| formula | symmetry | system | method | remark | result |
|---|---|---|---|---|---|
| Al5Bi2AsSe3 | Pmm2, orthorhombic | - | MS1 | - | ΔEf -0.47 eV/atom |
| Ag2ZnTiS2Te2 | Fmm2 | - | PBEsol | - | DOS near EF (about ±0.2 eV) 0.126 states/eV per atom |
| FrKAg2Te2 | P-3m1 | - | PET-MAD-S 1.6 (machine-learned potential) | - | elastic modulus C44 10.73 GPa; VRH Poisson's ratio 0.262; isotropic aggregate VP 2.700 km s⁻¹; aggregate shear-wave velocity VS 1.534 km s⁻¹; Debye temperature from elastic constants 154.2 K |
| Hf2ZrAl | P4/mmm | - | WC | - | DOS near EF (about ±0.2 eV) 0.763 states/eV per atom; Fermi velocity averaged over the Fermi surface 2.858 10⁵ m/s |
| B2AsN | P-4m2, tetragonal | at 4 gigapascals | GFN1-xTB (tight binding) | - | lowest ω_opt(Γ) (< 0 if imaginary) 312.7 1/cm |
| TiPtRhZn | I-4m2 | - | PBEsol | without LO-TO splitting | maximum zone-center phonon frequency (no LO-TO splitting) 253 1/cm |
| orthorhombic RuB2 | - | biaxial ε∥ = -0.5%, (100) plane | PBEsol | - | lowest ω_opt(Γ) (< 0 if imaginary) 137.1 1/cm |
| ZrTiPd2Si2 | P-4m2, tetragonal | - | PBEsol | - | ω_max(Γ) of the simulation cell 334.7 1/cm |
| In2AlGaSe4 | P1, triclinic | biaxial ε∥ = +0.8%, (001) plane | r2SCAN | doubtful: this method may have relaxed the cell to another structure than the given one | calculated minimum direct band gap 1.569 eV |
| CdPbAs2 | P-4m2, tetragonal | - | PBEsol | metallic, and in good metals electrons carry most of the heat; the lattice part leaves out scattering by electrons, so may be too high | lowest ω_opt(Γ) (< 0 if imaginary) 32.58 1/cm; orientation-averaged phonon thermal conductivity at room temperature 6.918 W/m-K; 300 K lattice thermal conductivity (LTC) transverse to the c axis 7.152 W/m-K; c-axis component of the lattice thermal conductivity tensor at room temperature 6.450 W/m-K; average κL at room temperature (isotopically pure) 6.993 W/m-K |
| AgZn2Ga | R3m, rhombohedral | +2.25% [1-100]/[11-20] shear strain | HISS | - | calculated band-gap energy 0.00 eV |
| Ba2ZrMnO6 | Fm-3m, cubic | - | HSE06+BSE | not the ground state | electron–hole binding energy of the lowest direct excitonic state 1.098 eV |
| AuGaTe2 | I-42d, tetragonal | - | AM05 | - | lowest ω_opt(Γ) (< 0 if imaginary) 20.97 1/cm |
| TiV2Ru | F-43m, cubic | at 3 gigapascals | HSE06 | - | calculated band-gap energy 0.00 eV |
| Ti6NbAlC4 | P-6m2, hexagonal | - | HISS | - | calculated band-gap energy 0.00 eV |
| L12 PtNi3 | Pm-3m | - | rSCAN | - | ΔEf -0.09 eV/atom |